Calculated properties

Within binary-encounter-Bethe (BEB) theory on G0W0 levels//ωB97X-D3(BJ), gaseous BF2I (name: difluoroiodoborane) (remark: not checked against measurements) is found to have a 12 eV total electron ionisation (EI) cross-section of 0.422 Å², a 15 eV total electron ionisation (EI) cross-section of 1.47 Å², a 20 eV total electron ionisation (EI) cross-section of 3.15 Å², a 30 eV total electron ionisation (EI) cross-section of 5.82 Å², a 50 eV total electron ionisation (EI) cross-section of 7.95 Å² and a 70 eV total electron ionisation (EI) cross-section of 8.46 Å². The reaction Si-O + HCl → Si-Cl + H-O of one molecule with one Si-O bond in B- and P-doped silica glass with B:P:Si = 3:2:14 (simulated as Si28B6P4O75) (at one 1.6 Å bond picked for a low product, with the attacked Si bonded to 4 O, and the leaving O to 1 B and 1 Si at an angle of 140° to the bond) was studied in transition-state theory on r²SCAN+rVV10 (remark: not checked against measurements; the glass is a bond-switching model; may be several orders of magnitude too high; rough, as the saddle's unstable mode wasn't resolved; no tunnelling or back reaction), where its log10 of the first-order rate constant in s⁻¹ at 25 °C for a molecule adjacent to the bond equals -21.0 and its log₁₀ of the pseudo-first-order rate constant per bond in s⁻¹, in equilibrium with gas at 1 bar and 25 °C equals -21.8. A Si atom (bonded to 4 Br) of intact adsorbed SiBr4 on bare (0001)-oriented ruthenium surface (coverage 0.99 per nm²) was studied in RPBE ΔSCF on r²SCAN+rVV10 geometries (remark: its lab check passed, but had no case like this; at best metastable, as a reacted form is lower), where its binding energy of the Si 2p3/2 photoemission line (zero at the Fermi level, calibrated using one measured line) equals 101.56 eV. An O atom (bonded to 4 Ga; 3.10 Å from the defect) at interstitial H (charge -1; as H on metal; nearest metals Ga at 1.6 Å, Ga at 1.7 Å, Ga at 2.8 Å, Ga at 3.0 Å and Ga at 3.1 Å) in amorphous gallium zinc oxide with an atomic Ga:Zn ratio of 5:1 was studied in r²SCAN (remark: such values missed their lab check; a learned potential made the glass; usually not the lowest form at this charge), where its ¹⁷O QCC (C_Q) equals -1.42 MHz and its quadrupole asymmetry parameter η equals 0.44. an In vacancy near the interface of pseudomorphic In0.5Ga0.5As on InP(001) (6.7 Å into the InP from interface 1, at a site bonded to 4 P) was studied in TASK (remark: one site in one model; the defect moves or rebonds away from this site; the same calculation in HSE06 missed its lab check), where its energy of the +1/-3 transition level relative to the valence-band edge of In0.5Ga0.5As equals 0.45 eV. Within r²SCAN+rVV10, the reaction AlCl3(g) → AlCl2* + Cl* (dissociative adsorption; AlCl2 goes to the N atom and Cl to the In atom) at two top atoms that face each other across a trough (bare In and bare N) on clean InN(10-10) (1.61 nm² cell) (remark: this method missed its lab check on barriers) is found to have a ΔE‡ (from the adsorbed state) of 0.42 eV, a relative energy of the transition state (zero = separated reactants) of -3.40 eV and a barrier for the reverse reaction of 0.59 eV. Within ωB97M-V/SMD//B3LYP-D4 with no outer waters, [Ge(C6H5O)(OH)4]− in water (trigonal bipyramidal, singlet, ligand bound by 1 phenolic O; ligand, in any protonation state: phenolate) is found to have a WBO for the Ge–phenolic O bond of the ligand of 0.49, a smallest Wiberg bond order among the Ge–OH bonds of 0.61 and a largest Ge–hydroxide Wiberg bond order of 0.69. Within TASK on r²SCAN+rVV10 geometries, 2H-WS2 (P63/mmc) with 6.25% of the S atoms replaced by Te (2.3×10²¹ cm⁻³) (bulk layered crystal, periodic array of neutral dopants, at the undoped r2SCAN+rVV10 lattice, no spin-orbit coupling) (remark: the same calculation in HSE06 missed its lab check; other states lie between the host-like edges) is found to have a theoretical dopant-induced band-gap change ΔE_g between host-derived band edges of -0.129 eV. 2H-MoS2 (P63/mmc) with Cl on 1% of the S sites (3.7×10²⁰ cm⁻³) (bulk layered crystal, periodic array of neutral dopants, at the undoped r2SCAN+rVV10 lattice, site symmetry m, no spin-orbit coupling) was studied in TASK on r²SCAN+rVV10 geometries (remark: not checked against measurements; another form is close in energy, and other methods may prefer it), where its theoretical second-lowest majority-spin in-gap impurity band, mean energy above the VBM equals 1.18 eV, its theoretical lowest energy of the second-lowest majority-spin impurity band in the forbidden gap, measured from the valence-band maximum equals 1.12 eV, its theoretical upper edge of the second-lowest majority-spin in-gap impurity band relative to the VBM equals 1.24 eV, its filling of the second-lowest majority-spin dopant-induced band in the gap equals 0.0 %, its share on Cl of the second-lowest majority-spin impurity band in the gap equals 4 % and its fraction of the second-lowest majority-spin in-gap impurity band localized on the neighbors of Cl equals 44 %. O2 adsorbed on Ir(111) precovered with hexafluoroacetylacetonate at 1.9 per nm² (1.61 nm² cell, hfac: hexafluoroacetylacetonate) was studied in optB88-vdW//rev-vdW-DF2 (remark: the same calculation in rev-vdW-DF2 missed its lab check on clean surfaces), where its adsorption energy E_ads (negative = bound) equals -1.41 eV. Within PBE0-D3(BJ) on r²SCAN+rVV10 geometries, the reaction Si-C + H2S → Si-SH + H-C of one molecule with one Si-C bond in organosilicate glass (SiCOH) with CH2 as a quarter of its bridges (modelled as Si32C16O48H32) (at one 1.86 Å bond picked as typical, with the attacked Si bonded to 2 O and 2 C, and the leaving C to 2 H and 2 Si at angles of 107°, 110° and 115° to the bond) (remark: the same calculation in r2SCAN+rVV10 missed its lab check on reaction energies; the glass is a bond-switching model) is found to have a reaction energy relative to the gas-phase molecule and the pristine glass (negative = exothermic) of 0.47 eV. Within r²SCAN+rVV10//rev-vdW-DF2, the reaction Rh(EtCp)(chd)* → Rh(cyclo[C(CHCH3)CHCHCHCH])(chd)* + H* on Rh(211) precovered with 7.3 CO per nm² (1.78 nm² cell, chd: 1,3-cyclohexadiene) (remark: the same calculation in rev-vdW-DF2 missed its lab check on clean surfaces' barriers; the slab's lower magnetic state isn't used; it binds differently on the clean surface) is found to have a change in transition-state energy from the clean surface, with both energies relative to the gas of 0.92 eV. An In atom (bonded to 6 O; 3.64 Å from the defect) at an O vacancy with one H 3.7 Å away (charge +1; as H on metal; the missing O was bonded to 3 In and 1 Zn; the metals nearest to the vacant site are Zn at 1.6 Å, In at 2.1 Å, In at 2.6 Å, Zn at 3.0 Å and In at 3.0 Å) in non-crystalline In–Ga–Zn oxide with [In]:[Ga]:[Zn] = 5:1:3 was studied in r²SCAN (remark: such values missed their lab check, which had only other elements; a learned potential made the glass), where its indium-115 quadrupolar coupling C_Q equals 206 MHz and its quadrupole asymmetry parameter η equals 0.73. Within PBEsol, rs-SrO (16-f.u. supercell, 2 Sr replaced with Be) (one quasi-random cell, stress-free) (remark: not checked against measurements) is found to have a total energy referenced to 0.875 NaCl-type SrO plus 0.125 wurtzite-type BeO of 193.5 meV per formula unit. Within DD-PBE0 on HSE06 geometries, a lithium–hafnium defect pair (Li_{Ga}–Hf_{Ga}) in β-gallium sesquioxide in C2/m (charge +1, spin 1, on the Ga site with 4 O at a mean 1.84 Å and the Ga site with 6 O at a mean 2.00 Å, about C1 symmetry, nucleus: Ga with 4 O at 1.82 to 1.89 Å, 3.55 Å from the atom with the most spin) (remark: the sign means little, as η is near 1) is found to have a ⁶⁹Ga quadrupolar coupling constant C_Q of -23.5 MHz. Within binary-encounter-Bethe (BEB) theory on G0W0 levels//ωB97X-D3(BJ), gaseous ScI2(OH) (name: hydroxodiiodoscandium) (remark: not checked against measurements) is found to have a 70 eV total electron ionisation (EI) cross-section of 16.7 Å², a 100 eV total electron ionisation (EI) cross-section of 15.5 Å², a 200 eV total electron ionisation (EI) cross-section of 11.6 Å², a 500 eV total electron ionisation (EI) cross-section of 6.57 Å² and a 1000 eV total electron ionisation (EI) cross-section of 3.93 Å².